Simulation summary

With r²SCAN, we obtain for KSnO2F (space group Pmma) an enthalpy of formation of -2.16 eV atom⁻¹.
Calculations on Pd2KSb2 (space group #139) with r²SCAN yield a spectral width of the hyperbolic region of 0.00 eV, a CIELAB chroma of 13, a CIELAB lightness of 75, a red–green coordinate a* of 0.00, a b* of 13 and a smallest principal value of ħω_p of 2.85 eV.
With r²SCAN, we obtain for Cs2Pb2Si4O11 (space group Fmm2) a cell volume per atom of 18.8 Å³ per atom.
Calculations on BaP2TeO8 (space group #12) with r²SCAN yield a crystallographic density Dx of 4.21 g cm⁻³, a signed distance to the hull of all other phases (positive above) of 49 meV atom⁻¹ and a cohesive energy (E_coh) of 5.10 eV atom⁻¹.
With r²SCAN, we obtain for HfTiOs2 (space group P4/mmm) an enthalpy of formation of -0.76 eV atom⁻¹.
Calculations on delafossite ScAgO2 (space group #166) with the Bethe-Salpeter equation (on r²SCAN's bands) yield a BSE binding energy of the lowest singlet exciton of 0.332 eV, an energy of the first bright exciton relative to the lowest singlet exciton of 0.000 meV, a total oscillator strength of the lowest bright exciton of 9.86 per nm³, a lowest bright exciton oscillator strength for optimally polarised light of 14.8 per nm³ and an energy of the lowest singlet exciton relative to the lowest triplet of 77.7 meV.
With r²SCAN, we obtain for Tl2SrSe2O8 (space group #166) (remark: without LO-TO splitting) a maximum zone-center phonon frequency (no LO-TO splitting) of 871 cm^-1.
Calculations on LiSbF6 (space group #148) with HSE yield a theoretical direct band gap of 7.80 eV.